Computed values

Compound, Theory, Optical ionisation energy of the first captured electron [eV]
fourfold F beside Sr in HfO2 at Δμ(O) = −1.6 eV, "VASP (HSE06 single points, Freysoldt)", 0.000